At the r2SCAN meta-GGA level, an In atom (neighbours O at 2.06, 2.07, 2.09 and 2.09 Å; nearest metal In at 3.40 Å; 3.56 Å from the defect) at an O vacancy holding one H (charge 0; as H on metal; the missing O was bonded to 2 In, 1 Ga and 1 Zn; nearest metals In at 2.1 Å, Zn at 2.2 Å, In at 2.3 Å, Ga at 3.2 Å and Ga at 3.4 Å) in amorphous InGaZnO₄ quenched at 270 K/ps (remark: not checked against measurements; a learned potential made the glass; it may ionize in a larger cell; this method's Ga and In couplings were 30 to 70% too small in two measured radicals; the isotropic part lacks core polarization; this form is never the stable one in HSE06) shows an isotropic ¹¹⁵In hyperfine coupling of 101 MHz, a principal ¹¹⁵In hyperfine value (smallest in size) of 100 MHz, a principal ¹¹⁵In hyperfine value (middle in size) of 101 MHz and a principal ¹¹⁵In hyperfine value (largest in size) of 103 MHz.